transition-state theory on r2SCAN+rVV10 predicts that the reaction O-H* + Hf(MeCp)2Me(OMe) → O-Hf(MeCp)2(OMe)* + CH4 (Hf(MeCp)2Me(OMe) = methoxo(methyl)bis(methylcyclopentadienyl)hafnium) at a full inhibitor layer of butylphosphonic acid (bound by BuPO3H2 + OH* → PC4H10O3* + H2O; 3.3 per nm²), less one molecule per cell, on amorphous HfO2 with 6.7 OH/nm² (1.19 nm² cell, gas at 10 Pa) (remark: not checked against measurements; a product has no bond to the surface, and might desorb; a surface atom is drawn up, over an unknown barrier; an unconfirmed saddle; one patch of a glass that a learned potential made; the separated products may be too high; with estimated vibrations) has a log10 of the net rate per site in s⁻¹ at 150 °C, ignoring competing reactions of -0.1, a log10 of the net rate per site in s⁻¹ at 250 °C, ignoring competing reactions of -0.7 and a log10 of the net rate per site in s⁻¹ at 350 °C, ignoring competing reactions of -1.2.
transition-state theory on rev-vdW-DF2//r2SCAN+rVV10 gives the reaction O-H* + MoCl5 → O-MoCl4* + HCl at a full inhibitor layer of ethanol (bound by EtOH + OH* → C2H5O* + H2O; 3.4 per nm²) on native oxide of molybdenum, modeled as amorphous MoO3 with 4.1 OH per nm² (1.46 nm² cell, gas at 10 Pa) (remark: not checked against measurements; from a constrained structure, not a true saddle; one patch of a glass that a learned potential made; the products lie above the transition state; with estimated vibrations) a log10 of the net rate per site in s⁻¹ at 250 °C, ignoring competing reactions of 2.0, a log10 of the net rate per site in s⁻¹ at 400 °C, ignoring competing reactions of 1.4 and a log10 of the net rate per site in s⁻¹ at 550 °C, ignoring competing reactions of 1.2.
transition-state theory on rev-vdW-DF2//r2SCAN+rVV10 gives the reaction O-[C4H12NSi]* + HfCpCl3 → O-Hf(C5H5)Cl2* + [C4H12NSi]Cl (HfCpCl3 = trichloro(cyclopentadienyl)hafnium) at a full inhibitor layer of bis(dimethylamino)dimethylsilane (bound by SiMe2(NMe2)2 + H* → SiC4H12N* + C2H7N; 2.1 per nm²), less one molecule per cell, on amorphous SiO2 with 4.1 OH/nm² (1.45 nm² cell, gas at 10 Pa) (remark: not checked against measurements; one patch of a glass that a learned potential made; the reference layer relaxed to a lower form; the slab has a lower form; with estimated vibrations) a log10 of the net rate per site in s⁻¹ at 150 °C, ignoring competing reactions of -15.4, a log10 of the net rate per site in s⁻¹ at 250 °C, ignoring competing reactions of -12.7 and a log10 of the net rate per site in s⁻¹ at 350 °C, ignoring competing reactions of -10.9.
transition-state theory on optB88-vdW//r2SCAN+rVV10 gives the reaction HfI4 → HfI3* + I* on amorphous Al2O3 with 7.2 OH/nm² (1.11 nm² cell, gas at 10 Pa) (remark: r2SCAN+rVV10 missed its lab check on sticking probabilities; includes a surface proton's move; one patch of a glass that a learned potential made; other bonds change too; the product can fall back, so it assumes a further step that takes 1 s; the slab has a lower form) a log10 of the net rate per site in s⁻¹ at 150 °C, ignoring competing reactions of -1.8, a log10 of the net rate per site in s⁻¹ at 250 °C, ignoring competing reactions of -1.5, a log10 of the net rate per site in s⁻¹ at 350 °C, ignoring competing reactions of -1.2 and a log10 of the net rate per site in s⁻¹ at 450 °C, ignoring competing reactions of -1.7.